formula	space group	system	functional	remark	total spin moment per cell [Bohr magnetons]	maximum local spin moment [Bohr magnetons]
1T-platinum(IV) sulfide	No. 164	Zn atom occupying a Pt lattice site, substitution level 1/9	vdW-DF2	doubtful: the moment doesn't fit the electron count, so bands are partly filled on this k-mesh	0.591	0.065